Computed values

CaMgAl [Pmmn]; DFT-r2SCAN; optical absorption per unit volume of a small spherical particle in water between 400 and 700 nm 22 μm²/μm³; optical absorption per unit volume of a small spherical particle in water between 700 and 1350 nm 3.9 μm²/μm³
CaY$_5$Ru$_4$ [P4/mmm]; DFT-r2SCAN; optical absorption per unit volume of a small spherical particle in water between 400 and 700 nm 22 μm²/μm³; optical absorption per unit volume of a small spherical particle in water between 700 and 1350 nm 7.7 μm²/μm³
Mg$_2$ZnAl$_3$ [R$\bar{3}$m]; DFT-r2SCAN; optical absorption per unit volume of a small spherical particle in water between 400 and 700 nm 5.5 μm²/μm³; optical absorption per unit volume of a small spherical particle in water between 700 and 1350 nm 1.7 μm²/μm³
YPt$_4$In$_4$ [P6$_3$/mmc]; DFT-r2SCAN; optical absorption per unit volume of a small spherical particle in water between 400 and 700 nm 21 μm²/μm³; optical absorption per unit volume of a small spherical particle in water between 700 and 1350 nm 5.6 μm²/μm³